Simulation summary

crystal; system; theory; selectivity coefficient
LAU-type SiO2 at 205 K and 2 bar; 10% Kr in Ar; VASP (rev-vdW-DF2); 24.0